DFT results

compound; space group; theory; result
C10H22O4; P21/c; r²SCAN+rVV10 shifted to the HSE06 gap; "RI (long-wavelength limit) 1.57; electronic contribution to the dielectric constant 2.46; real part of the complex refractive index at 589 nm 1.58; Δn (long-wavelength limit) 0.034; optical anisotropy Δn (589 nm) 0.035; Abbe number (ν_d) 77"
V4O3F5; Cm; r²SCAN+U shifted to the HSE06 gap; "RI (long-wavelength limit) 2.84; electronic contribution to the dielectric constant 8.05; real part of the complex refractive index at 589 nm 1.61; Δn (long-wavelength limit) 2.079; optical anisotropy Δn (589 nm) 2.129; direct-transition absorption onset at α = 1 × 10⁴ cm⁻¹ 1.10 eV"
Ba2SiTe2S2; P21/m; r²SCAN+rVV10; conduction-band effective mass 0.58 m0
CaBiOsO6; P-31c; r²SCAN; "electric field gradient V_zz at Ca 0.70 ×10²¹ V/m²; Ca-site field-gradient asymmetry parameter 0.01; Ca NQCC (absolute value) 0.689 MHz; highest-frequency Ca NQR line 0.148 MHz; electric field gradient V_zz at Bi 17.9 ×10²¹ V/m²; Bi-site field-gradient asymmetry parameter 0.00"
Nb6CP2; P21/c; r²SCAN; Fermi-level density of states 0.52 per eV per atom
Rb2Pm2HfSe6; C2/m; r²SCAN+rVV10; "d_NN(Hf–Se) 2.70 Å; d_NN(Pm–Se) 2.92 Å; d_NN(Rb–Se) 3.39 Å"
C13H11N3O; P-1; r²SCAN+rVV10 shifted to the HSE06 gap; "RI (long-wavelength limit) 1.81; electronic contribution to the dielectric constant 3.29; real part of the complex refractive index at 589 nm 1.88; Δn (long-wavelength limit) 0.308; optical anisotropy Δn (589 nm) 0.366; Abbe number (ν_d) 16"
LaMg7Ag5; Imm2; r²SCAN; "imaginary part of the interband dielectric function at 3 eV 7.5; imaginary part of the interband dielectric function at 5 eV 3.4"
SrAu10Ge2; Fmmm; r²SCAN; "lightness (L*) 87; colour parameter a* -1; CIELAB b* 9; colour coordinate C* (CIELAB) 9"
SrCa12Ag6; Im-3; r²SCAN; "Bader volume averaged over Sr sites 98.9 Å^3; Bader volume averaged over Ca sites 21.9 Å^3; Bader volume averaged over Ag sites 47.7 Å^3"
Tl5YTe4; C2/m; r²SCAN+rVV10; atomic volume 34.4 Å³/atom
Cs3CmSb2O6; P-3m1; r²SCAN; max. atomic-sphere spin moment m_s 6.43 μB
LiFeAs; P4/nmm; r²SCAN; "electric field gradient V_zz at Li -0.04 ×10²¹ V/m²; Li-site field-gradient asymmetry parameter 0.41; Li NQCC (absolute value) 0.041 MHz; highest-frequency Li NQR line 0.021 MHz; electric field gradient V_zz at Fe -3.15 ×10²¹ V/m²; Fe-site field-gradient asymmetry parameter 0.15"
WRu2Ir; Amm2; r²SCAN; "imaginary part of the interband dielectric function at 0.5 eV 103; imaginary part of the interband dielectric function at 0.75 eV 49; imaginary part of the interband dielectric function at 1 eV 36; imaginary part of the interband dielectric function at 1.25 eV 37; imaginary part of the interband dielectric function at 1.5 eV 38; imaginary part of the interband dielectric function at 2 eV 41"
NbCuZnIn; Pmmm; r²SCAN; "C44 94.8 GPa; C55 75.9 GPa; C66 89.7 GPa"
K2CaSi4O10; P-1; r²SCAN; "d_NN(Si–O) 1.57 Å; d_NN(Ca–O) 2.24 Å; d_NN(K–O) 2.59 Å"